Computed values

With DFT (r2SCAN), we obtain for BaPr2CuO5 (barium praseodymium copper oxide) in P4/mbm a root-mean-square displacement of Ba along one axis at 0 K of 0.039 Å, a root-mean-square displacement of Pr along one axis at 0 K of 0.031 Å, a root-mean-square displacement of Cu along one axis at 0 K of 0.038 Å and a root-mean-square displacement of O along one axis at 0 K of 0.061 Å.
With DFT (r2SCAN), we obtain for Sr3DyRhO6 in R-3c a root-mean-square displacement of Sr along one axis at 0 K of 0.038 Å, a root-mean-square displacement of Dy along one axis at 0 K of 0.029 Å, a root-mean-square displacement of Rh along one axis at 0 K of 0.030 Å and a root-mean-square displacement of O along one axis at 0 K of 0.057 Å.
Calculations on ZnMnCr4S8 (zinc manganese chromium sulfide) in F-43m with DFT (r2SCAN) yield a root-mean-square displacement of Zn along one axis at 0 K of 0.045 Å, a root-mean-square displacement of Mn along one axis at 0 K of 0.045 Å, a root-mean-square displacement of Cr along one axis at 0 K of 0.041 Å and a root-mean-square displacement of S along one axis at 0 K of 0.048 Å.
With r2SCAN+U, we obtain for hexagonal TlNiF3 in P63/mmc a root-mean-square displacement of Tl along one axis at 0 K of 0.041 Å, a root-mean-square displacement of Ni along one axis at 0 K of 0.040 Å and a root-mean-square displacement of F along one axis at 0 K of 0.066 Å.
With DFT (r2SCAN), we obtain for Ba2AlRuO6 (barium aluminum ruthenium oxide) in Fm-3m a root-mean-square displacement of Ba along one axis at 0 K of 0.032 Å, a root-mean-square displacement of Al along one axis at 0 K of 0.047 Å, a root-mean-square displacement of Ru along one axis at 0 K of 0.028 Å and a root-mean-square displacement of O along one axis at 0 K of 0.055 Å.
With r2SCAN+U, we obtain for BaMn2O3 in Immm a root-mean-square displacement of Ba along one axis at 0 K of 0.037 Å, a root-mean-square displacement of Mn along one axis at 0 K of 0.043 Å and a root-mean-square displacement of O along one axis at 0 K of 0.061 Å.
Calculations on ZnGeP2O8 in C2/m with DFT (r2SCAN) yield a root-mean-square displacement of Zn along one axis at 0 K of 0.053 Å, a root-mean-square displacement of Ge along one axis at 0 K of 0.034 Å, a root-mean-square displacement of P along one axis at 0 K of 0.037 Å and a root-mean-square displacement of O along one axis at 0 K of 0.053 Å.
With r2SCAN+rVV10, we obtain for BaCaMgAsP in Cmc21 a root-mean-square displacement of Ba along one axis at 0 K of 0.042 Å, a root-mean-square displacement of Ca along one axis at 0 K of 0.052 Å, a root-mean-square displacement of Mg along one axis at 0 K of 0.058 Å, a root-mean-square displacement of As along one axis at 0 K of 0.043 Å and a root-mean-square displacement of P along one axis at 0 K of 0.055 Å.
With DFT (r2SCAN), we obtain for Sc2MoO6 in P42/mnm a root-mean-square displacement of Sc along one axis at 0 K of 0.044 Å, a root-mean-square displacement of Mo along one axis at 0 K of 0.033 Å and a root-mean-square displacement of O along one axis at 0 K of 0.056 Å.
With DFT (r2SCAN), we obtain for weberite strontium pyroantimonate a root-mean-square displacement of Sr along one axis at 0 K of 0.041 Å, a root-mean-square displacement of Sb along one axis at 0 K of 0.028 Å and a root-mean-square displacement of O along one axis at 0 K of 0.055 Å.
Calculations on ScRhSi2 (scandium rhodium silicide) in Pnma with DFT (r2SCAN) yield a root-mean-square displacement of Sc along one axis at 0 K of 0.043 Å, a root-mean-square displacement of Rh along one axis at 0 K of 0.033 Å and a root-mean-square displacement of Si along one axis at 0 K of 0.047 Å.
Calculations on ScSbO4 in P21/c with DFT (r2SCAN) yield a root-mean-square displacement of Sc along one axis at 0 K of 0.041 Å, a root-mean-square displacement of Sb along one axis at 0 K of 0.028 Å and a root-mean-square displacement of O along one axis at 0 K of 0.054 Å.